Simulation summary

We ran PBE+U on monoclinic PdCrAsO4 (space group C2/c) and found that its lattice constant a is 7.578 Å, its lattice constant b is 7.458 Å, its lattice constant c is 16.84 Å and its β of the conventional cell is 90.70 °. We ran PBEsol on FeCd13 (space group C2/m) (+3% uniaxial strain along [010], other dimensions held) (remark: doubtful) and found that its magnetic moment is 0.1 μB per atom. When AgCu5Sn2 (space group Pm) (-1% biaxial strain in the (010) plane) is calculated with PBEsol, the lattice constant a is 4.821 Å, the lattice constant b is 4.399 Å, the lattice constant c is 5.478 Å, the density is 9.478 g/cm³, the mean distance to the nearest neighbour is 2.628 Å and the shortest distance from Ag to its first shell of neighbours is 2.655 Å. We ran HSE06@PBE on vacancy-ordered double perovskite cesium tin(IV) iodide (-2.25% uniaxial strain along [111], other dimensions held) and found that its computed band gap is 0.9 eV. We ran PBEsol+D3(BJ) on tetragonal CaZnSn2 (space group P4/mmm) (remark: doubtful: it includes the strain energy of another functional's geometry) and found that its formation energy is -0.4 eV per atom. When hexagonal AlC (space group P63/mmc) is calculated with BLYP, the volume is 12 Å³ per atom. When TiW3C2N2 (space group P3m1) (+0.8% uniaxial strain along [1-100]) is calculated with PBEsol, the volume is 10 Å³ per atom. When orthorhombic Sc2AuZnGe2 (space group Pmm2) is calculated with MACE-MPA-0 (machine-learned potential), the bulk modulus is 87 GPa.